Calculated properties

1. monoclinic Ni$_6$V$_6$O$_{20}$Cl (space group C2): r2SCAN computed widest gap near the Fermi level 1.271 eV
2. rhombohedral Rb$_2$KAu$_3$Bi$_2$ (space group R-3m), neutral gold vacancy, simulation box of 32 atoms: r2SCAN (remark: doubtful: the cell, or its vacuum, may be too small for this result) computed widest gap near the Fermi level 0.590 eV
3. rhombohedral WSTe (space group R3m), 2D form, layer count 1: rVV10 (remark: doubtful) ionization energy 5.80 eV
4. Co$_2$ZnSi, thin (110)-oriented layer, slab thickness of about 11 Å, indexed in the ordered cell, Co atoms nearest the surface replaced with Ni: HSE06 computed band gap 0.00 eV
5. tetragonal La$_5$SnTe$_4$ (space group I4/m): PBEsol volume 33.0 Å³ per atom
6. α-FeSi$_2$, osmium-for-iron substitution, 1 in every 8 substituted: r²SCAN+rVV10 density of states within about 0.4 eV of the Fermi level 0.380 states/eV per atom
7. CaZnSbH (space group R-3m), (11-20) surface, 6.5 Å film: HISS+SOC computed band gap 1.38 eV
8. Pd5SnGe (space group P4/mmm), neutral Pd vacancy (11-fold site), 28-atom cell, from the pure elements: PET-MAD-S 1.6 (machine-learned potential) formation energy 1.39 eV